freestanding TiO<sub>2</sub> thin film with (110) surfaces and 4 cation layers derived from the orthorhombic α-PbO<sub>2</sub>-type structure (Pbcn), H<sub>2</sub>O adsorbed on both surfaces at 3 per 35 Å² each, indexed to lattice parameters 4.5, 5.5 and 4.9 Å by r2SCAN+rVV10 (remark: not checked against measurements; some molecules are loosely bound and turn easily; sensitive to the arrangement of H) -> average bond length of 3-fold coordinated O at the surface with the lower vacuum level 1.97 Å, average QTAIM atomic charge of O coordinated to 3 cations at the surface with the lower vacuum level -1.18 e, average cation–OH bond length for OH coordinated to 1 cation on the lower-vacuum-level face 1.84 Å, average net Bader charge of OH with 1 cation neighbor at the lower-vacuum-level surface -0.55 e, mean bond distance of OH bridging 2 cations on the side with the lower vacuum level 2.04 Å, atoms-in-molecules (AIM) charge averaged over OH species bonded to 2 cations on the face with the lower-lying vacuum level -0.61 e